Calculated properties

CoRh3O6 (R-3), temperature: 300 / Boltzmann equation in PET-MAD, on a structure that the potential relaxed and DFT didn't / wave-like tunneling fraction of κL at 300 K from the Boltzmann transport equation with a machine learning potential 2.82 % / proportion of heat-carrying phonon scattering due to 4-phonon interactions at 300 K (Peierls-Boltzmann equation, machine-learning force field) 3.9 % / phonon mean free path at 50% cumulative lattice thermal conductivity at 300 K (BTE, machine-learning potential) 68.9 nm / 300 K lattice thermal conductivity (LTC) along a from the Peierls–Boltzmann equation using a machine-learned potential 10.82 W m-1 K-1 / phononic thermal conductivity κph parallel to the crystallographic b axis at 300 K from the BTE with a machine learning potential (MLP) 10.82 W m-1 K-1 / c-axis lattice thermal conductivity at 300 K from the Boltzmann transport equation with a machine-learned potential 11.71 W m-1 K-1
KIn2Sb2(01-18) surface (R-3m) / r2SCAN+rVV10 / E_vac − EF 3.5 eV
Cd3V2O8 (P21/c) / r²SCAN / compression modulus 57 GPa
Pb(CN)I (P3m1) / HSE06 with spin-orbit coupling / HSE06 k-linear spin-splitting coefficient at the CBM 0.72 eV Å / overall uniaxial spin fraction at the conduction band minimum in HSE06 50 % / difference between the minimum direct gap and the fundamental gap (HSE06+SOC) 0.01 eV / overall uniaxial spin fraction at the valence band maximum in HSE06 50 % / valley splitting Δv of the valence band edge at the HSE06 level 0.000 meV / Rashba character of the spin texture around the conduction band minimum in HSE06 100 %
fluorite-type NbH2 (Fm-3m) / r²SCAN / magnetization M 0.0 μB/atom
PdGe2O6 (P42/mnm), temperature: 300, grain: 20 / Boltzmann equation in r2SCAN / orientation-averaged phonon thermal conductivity at 300 K from r²SCAN Boltzmann transport calculations 39.27 W m-1 K-1 / lattice contribution to the thermal conductivity along the least conducting axis at 300 K, calculated by solving the BTE with the r²SCAN functional 33.03 W m-1 K-1 / ratio of κL in the most conductive direction to that in the least conductive at 300 K (Boltzmann transport, r²SCAN) 1.57 / r2SCAN BTE mode-averaged phonon linewidth normalized by frequency at 300 K 0.71 % / ratio of coherence conductivity κc to total lattice thermal conductivity κL at 300 K (BTE with the r2SCAN functional) 1.49 % / isotropically averaged lattice contribution to the thermal conductivity for a crystallite size of 20 nm at 300 K (DFT, r2SCAN) 10.9 W m-1 K-1
Cs2BeTiO4 (F-43m) / DD-RSH-CAM with spin-orbit coupling / theoretical electronic band gap 7.9 eV
SiC (Pbca) / HSE / E_form -0.2 eV per atom [measured: SiC (3C, F-43m): formation enthalpy = -64 kJ/mol]
Tl2Mo4O13 (R3), temperature: 300 / r2SCAN+U / maximum directional κL at 300 K from the r2SCAN+U phonon Boltzmann transport equation 0.85 W m-1 K-1 / average κL at 300 K without isotope scattering (r2SCAN+U, phonon BTE) 0.69 W m-1 K-1 / Γ_4ph/Γ_total of heat-carrying phonons at 300 K (r2SCAN+U, BTE) 16.0 % / mean free path at which the normalized cumulative κph reaches 0.5 at 300 K in r²SCAN+U BTE calculations 2.1 nm / κL along a at 300 K (BTE, r2SCAN+U) 0.85 W m-1 K-1 / r2SCAN+U phonon thermal conductivity in the b direction at 300 K from the Boltzmann transport equation 0.85 W m-1 K-1
WRe (P4/nmm), (103) surface / GGA-PBEsol / E_vac − EF 4.7 eV
SrLaNbVO6 (Pc) / r2SCAN+U / atomic volume 13 Å³ per atom
Ba2PbBi2 (Immm) / r2SCAN+rVV10 / G 20 GPa / elastic modulus 50 GPa
Ta4N5 (I4/m) / r2SCAN, from the optical spectrum / plasma frequency ωp of the free electrons 5.39 eV
Ga2Ti2O7 (I4/m), (350) surface / r²SCAN / specific surface energy 1.1 J/m^2
TaW2GeSi5 (I4mm) / r2SCAN, with independent particles / Im(ñ) of the film at 365 nm 2.50 / film RI at 365 nm 4.05
Ba4Pb3Ti4Nb4O24 (R-3m) / Meep, on r2SCAN / polarization extinction ratio (PER) of the wire grid at 248 nm 52.8 dB / wire-grid transmittance T at λ = 248 nm 41 %